W(110) (clean surface), reaction Mo(NtBu)2(NMe2)2 → Mo(NtBu)2(NMe2)* + NMe2* (Mo(NtBu)2(NMe2)2 = bis(tert-butylimido)bis(dimethylamido)molybdenum) at a full inhibitor layer of aniline (bound by aniline → C6H6N* + ½ H2; 2.7 per nm²), less one molecule per cell,, in-plane cell area 1.48 nm²; optB88-vdW//r²SCAN+rVV10 (remark: not checked against measurements; an unconfirmed saddle); saddle-point energy relative to the isolated reactants -0.14 eV; activation barrier relative to the adsorbed state 1.21 eV; ΔETS, inhibited minus uninhibited surface, each at its best site 4.65 eV
amorphous HfO2 with 6.7 OH per nm², reaction O-H* + Mo(NtBu)2(NMe2)2 → O-Mo(NtBu)(NHtBu)(NMe2)2* (Mo(NtBu)2(NMe2)2 = bis(tert-butylimido)bis(dimethylamido)molybdenum), 2.39 nm² cell, gas at 10 Pa; transition-state theory on ωB97M-V//r²SCAN+rVV10 (remark: r2SCAN+rVV10 missed its lab check on sticking probabilities; one patch of a glass that a learned potential made; with estimated vibrations); log10 of the surface reaction rate constant relative to the adsorbed state, k in s⁻¹, T = 250 °C 7.5